Computed values

DFT-HSE06 predicts that MgZn4S4Te in P1 (remark: doubtful: it includes the strain energy of another functional's geometry) has a formation energy referenced to the I-4 phases of Zn5S4Te and Mg5S4Te of 7.596 meV/atom.

B3LYP predicts that Mg4ZnS4Te in I-4 (remark: doubtful: it includes the strain energy of another functional's geometry) has a formation energy referenced to the I-4 phases of Zn5S4Te and Mg5S4Te of 17.81 meV/atom.